Computed values

S1 Te1 in P1; r²SCAN+rVV10; electron effective mass at 14° from the a axis 0.38 mₑ; conduction-band effective mass 14° off the ac-plane normal 0.56 mₑ; electron effective mass along a direction 4° from [001] 1.3 mₑ
Mg3 N1 P1 in P4/mbm; DFT-r2SCAN; in-plane electron effective mass m*_ab 0.57 mₑ; conduction-band effective mass along c 0.18 mₑ
In1 Li2 S4 Sb1 in P2/m; DFT-r2SCAN; conduction-band effective mass at 10° from [10−1] 0.42 mₑ; effective electron mass in the b direction 0.50 mₑ; conduction-band effective mass at 10° from [101] 0.68 mₑ
Fe2 Mn3 O24 P6 Sn1 in P1; r²SCAN+U; effective mass of conduction electrons along a direction inclined 23° to the reciprocal lattice vector a* 4.2 mₑ; conduction-band effective mass at 9° from [1−1−1] 5.6 mₑ; conduction-band effective mass at 18° from [01−1] 8.6 mₑ
F1 Ir1 S1 in P3m1; r²SCAN+rVV10; in-plane electron effective mass m*_ab 2.0 mₑ; conduction-band effective mass along c 1.5 mₑ
Cd2ZnO3 in Imm2; DFT-r2SCAN; effective electron mass in the b direction 0.078 mₑ; m_e* along a 0.086 mₑ; conduction-band effective mass along c 0.086 mₑ
F7 In3 Zr1 in P1; r²SCAN+rVV10; conduction-band effective mass at 25° from [110] 0.47 mₑ; conduction-band effective mass at 17° from [1−10] 0.80 mₑ; electron effective mass along a direction 17° from the reciprocal axis c* 0.92 mₑ
Cl5 K1 Th1 in C2/c; r²SCAN+rVV10; conduction-band effective mass along c 5.9 mₑ
Cs1 F6 Ni1 Pb1 in P312; r²SCAN+U; in-plane electron effective mass m*_ab 2.3 mₑ
Ba2 Nd1 O6 U1 in C2/m; r²SCAN+U; effective electron mass in the b direction 2.0 mₑ; conduction-band effective mass at 12° from [10−1] 2.5 mₑ; conduction-band effective mass at 23° from [101] 4.1 mₑ
Ag1 B1 Se2 in I-42d; DFT-r2SCAN; in-plane electron effective mass m*_ab 0.31 mₑ; conduction-band effective mass along c 0.25 mₑ
Np1 O6 Rb1 W1 in Imma; DFT-r2SCAN; m_e* along a 1.0 mₑ; conduction-band effective mass along c 1.3 mₑ; effective electron mass in the b direction 2.4 mₑ